Simulation summary

monoclinic YCuSnS3 (P2_1/m, no. 11) / r2SCAN meta-GGA / formation energy -1.21 eV/atom